First-principles data

Sr2B5O9(OH)·H2O (P1)
functional: r2SCAN
first-neighbor distance r(H–O): 0.96 Å
first-neighbor distance r(B–O): 1.36 Å
first-neighbor distance r(Sr–O): 2.50 Å

Mg3AgSn2 (P4/mmm)
functional: r2SCAN
first-neighbor distance r(Mg–Ag): 2.86 Å
first-neighbor distance r(Mg–Sn): 3.18 Å

Ba2Sr5Ca5 (C2/m)
functional: r2SCAN
first-neighbor distance r(Sr–Ca): 4.08 Å
NN Sr–Sr separation: 4.11 Å
first-neighbor distance r(Ba–Ca): 4.14 Å

sodium pentasulfide (Na2S5) (Pnma)
functional: r2SCAN
NN S–S separation: 2.07 Å
first-neighbor distance r(Na–S): 2.86 Å

Sr3ScAl2O8 (C2/c)
functional: r2SCAN
first-neighbor distance r(Al–O): 1.75 Å
first-neighbor distance r(Sc–O): 2.06 Å
first-neighbor distance r(Sr–O): 2.39 Å

La2Ni3IrSb4 (P-4m2)
functional: r2SCAN
first-neighbor distance r(Ni–Sb): 2.52 Å
first-neighbor distance r(Ir–Sb): 2.63 Å
first-neighbor distance r(La–Ni): 3.33 Å

ScInVCl6 (P-31c)
functional: r2SCAN+U+rVV10
first-neighbor distance r(Sc–Cl): 2.49 Å
first-neighbor distance r(V–Cl): 2.49 Å
first-neighbor distance r(In–Cl): 3.12 Å

CsTlMgBr4 (P2_1/m)
functional: r2SCAN+rVV10
first-neighbor distance r(Mg–Br): 2.46 Å
first-neighbor distance r(Tl–Br): 3.29 Å
first-neighbor distance r(Cs–Br): 3.51 Å

Zr3NbSb (C2/m)
functional: r2SCAN
NN Nb–Nb separation: 2.92 Å
first-neighbor distance r(Zr–Nb): 2.98 Å
first-neighbor distance r(Zr–Sb): 3.03 Å

Au8Sn2Bi (C2/m)
functional: r2SCAN
NN Au–Au separation: 2.71 Å
first-neighbor distance r(Au–Sn): 2.84 Å
first-neighbor distance r(Au–Bi): 3.07 Å

TlSrMnBr6 (P-3)
functional: r2SCAN+U+rVV10
first-neighbor distance r(Mn–Br): 2.55 Å
first-neighbor distance r(Tl–Br): 2.81 Å
first-neighbor distance r(Sr–Br): 2.98 Å

CH5N3 (P2_12_12_1)
functional: r2SCAN+rVV10
first-neighbor distance r(H–N): 1.02 Å
first-neighbor distance r(C–N): 1.19 Å

Tl3Rh2NpSe6 (C2/m)
functional: r2SCAN
first-neighbor distance r(Rh–Se): 2.52 Å
first-neighbor distance r(Np–Se): 2.81 Å
first-neighbor distance r(Tl–Se): 3.25 Å

CrMnRh6 (P-6m2)
functional: r2SCAN
first-neighbor distance r(Cr–Rh): 2.65 Å
first-neighbor distance r(Mn–Rh): 2.66 Å

HfOsSi (P-62m)
functional: r2SCAN
first-neighbor distance r(Os–Si): 2.47 Å
first-neighbor distance r(Hf–Si): 2.72 Å

La2CdGeO6 (R-3)
functional: r2SCAN
first-neighbor distance r(Ge–O): 1.90 Å
first-neighbor distance r(Cd–O): 2.26 Å
first-neighbor distance r(La–O): 2.38 Å